* WTiSe2Te2 [P-6m2]: rev-vdW-DF2 calculated band gap 0.00 eV